Simulation summary

Within DD-PBE0, an H2O impurity (one molecule, intact or as two OH) in amorphous 2:1:3 In-Ga-Zn oxide (at a site beside a void where it rests at charge 0 as two hydroxyls, with O bonded to Zn at 1.97 Å, Zn at 2.08 Å, In at 2.26 Å, and O bonded to Ga at 1.84 Å, Zn at 2.04 Å, Fermi level at the conduction band minimum, against water vapour) (remark: a learned potential made the glass; not checked against measurements, and a related check on crystals missed; without dispersion; one site in one model) is found to have a defect formation energy, q = 0 of -0.79 eV. Within RPBE//rev-vdW-DF2, the RuH(PF$_3$)/Ru(0001) adsorption system (remark: the same calculation in rev-vdW-DF2 missed its lab check; a bond is so stretched that an adsorbate may be little more than its pieces; a ligand is bound by another atom than usual) is found to have a formation energy referenced to solid Ru and gas-phase HF, PH$_3$ and H$_2$ of -1.18 eV. adsorbed Co(CO) on Co/Si-terminated CoSi$_2$(110) was studied in rev-vdW-DF2 (remark: this method missed its lab check), where its formation energy referenced to solid Co and gas-phase CH$_4$, H$_2$O and H$_2$ equals 0.03 eV. atomic Ir adsorbed on Ir(111) precovered with 3.9 I per nm² (1.03 nm² cell) was studied in rev-vdW-DF2 (remark: this method missed its lab check on clean surfaces), where its E$_{form}$ relative to bulk Ir equals 1.55 eV and its weakening of adsorption relative to the clean surface (positive if weaker) equals -0.28 eV.